Simulation summary

Within r²SCAN, grain boundary diffusion of P along the Σ5 (310)[001] symmetric tilt grain boundary in fcc Cu (remark: this method missed its lab check; may depend on the cell's width) is found to have a migration activation energy E_m of interstitial(cy) P parallel to [13̄0] of 1.35 eV.

Within transition-state theory on r2SCAN+rVV10, the reaction PH3(g) → PH2* + H* (dissociative adsorption) at the two atoms of one dimer (bare Si and bare Si) on clean Si(001)-(2×1) with one C substituted at the closest like top-layer site that is not bonded to the reaction site (in-plane supercell area 2.36 nm²) (remark: this method missed its lab check on barriers) is found to have a log10 of the rate in s⁻¹ per unoccupied site for gas-phase reactant at 1 Torr crossing the barrier at 1000 °C of 4.6, a log10 of the rate constant in s⁻¹ from the adsorbed state at 400 °C of 8.0, a log10 of the rate constant in s⁻¹ from the adsorbed state at 600 °C of 9.0, a log10 of the rate constant in s⁻¹ from the adsorbed state at 800 °C of 9.7 and a log10 of the rate constant in s⁻¹ from the adsorbed state at 1000 °C of 10.1.

Within detailed balance with unit sticking on rev-vdW-DF2, O₂ adsorbed on the Co/Si-terminated CoSi₂(110) surface (remark: this method missed its lab check on binding energies) is found to have a lg(k_des/s⁻¹) at T = 200 °C of -15.9, a lg(k_des/s⁻¹) at T = 300 °C of -10.3 and a lg(k_des/s⁻¹) at T = 400 °C of -6.4.

the electron-induced dipolar dissociation of gaseous AsH(NH₂) into H⁻ and As(NH₂)⁺ was studied in PBE0-D3(BJ)//ωB97X-D3(BJ) (remark: not checked against measurements), where its reaction threshold energy from thermochemistry at 0 K equals 9.81 eV.

MgCp2 adsorbed on bare Ge(100), with buckled dimers (p(2×2)) (coverage 0.78 per nm², intact) was studied in r2SCAN+rVV10 (remark: partly dissociated, with a bond stretched by over 18%), where its shortest Mg(adsorbate)-Ge(surface) bond length equals 2.57 angstrom, its shortest C(adsorbate)-Ge(surface) bond length equals 2.13 angstrom, its largest change in Mg-C bond length on adsorption equals 1.487 angstrom, its largest Δd(C-C) on adsorption equals -0.045 angstrom and its largest change in C-H bond length on adsorption equals 0.010 angstrom.

An O atom (bonded to 1 Ga and 2 Zn at 1.80 to 1.93 Å) in amorphous Ga-Zn oxide (Ga:Zn = 1:1) (defect-free, quenched sample 2) was studied in LAK on r2SCAN geometries (remark: such values missed their lab check; a learned potential made the glass), where its nuclear quadrupole coupling constant C_Q of ¹⁷O equals 5.00 MHz.

A surface Ti atom (bonded to 3 O, and to O of the adsorbate; 0.6 Å above the adsorbate-free surface's top heavy atom) beside adsorbed atomic O on TiN(111) with a mixed O/OH termination (O:OH = 2:1) filling all sites of the next N layer (θ = 1.08 nm⁻²) was studied in r2SCAN+rVV10 (remark: an idealized termination; a bond of the surface opens), where its shortest Ti–O bond length equals 1.81 angstrom, its maximum Ti–O bond length equals 1.85 angstrom and its Ti(surface)-O(adsorbate) bond distance equals 1.82 angstrom.

A Ga atom (bonded to 5 O at 1.86 to 2.07 Å) in a-InGaZnO (In:Ga:Zn = 1:2:1) (undefected host, quenched structure no. 4) was studied in r2SCAN with semicore states (remark: such values missed their lab check; a learned potential made the glass), where its ⁷¹Ga NMR quadrupolar coupling parameter C_Q equals 10.0 MHz.